Mg2In8Bi (space group P4/mmm) by DFT (r2SCAN) → atomic volume 26.4 Å3/atom
monoclinic Y<sub>4</sub>SiAsTe<sub>2</sub> (space group P2/m, #10) by r²SCAN+rVV10 → principal EFG component V<sub>zz</sub> at the Si site 0.33 ×10²¹ V/m², η<sub>Q</sub>(Si) 0.15, principal EFG component V<sub>zz</sub> at the As site 0.92 ×10²¹ V/m², η<sub>Q</sub>(As) 0.79, magnitude of the As quadrupole coupling constant 6.93 MHz, highest-frequency As NQR line 3.81 MHz